GW (G0W0@PBE) gives β-CsCl a theoretical Eg of 7.6 eV. Experiment gives CsCl (Pm-3m) a band gap of 8.3 eV.

LAK gives BeTe (space group F-43m) (at 4 GPa) a cell volume per atom of 22 Å³ per atom.